Calculated properties

- the aqueous cleavage of the W-O bond of WO2(OH)-OWO2OH (a cluster model of WO3) by water (helped by NH3), 3 further explicit waters, etchant at 1 mol/L, hydrolysis: ωB97M-V/SMD//B3LYP-D4 (remark: this method missed its lab check; the vibrations don't confirm a saddle; includes the metal's uptake of water; the metal may hold too few waters; forms with a further bridge, which can be much lower, were left out) electronic energy change from isolated reactants to the transition state for tungsten–oxygen bond cleavage -128.9 kJ/mol